1. W2Mo (001) surface [Cmcm], 6.7 Å slab: DFT (PBEsol) E_vac − EF 4.90 eV
2. NbW3Mo2 [Imma], (001) surface, 9.0 Å film: r2SCAN+SOC E_vac − EF 4.65 eV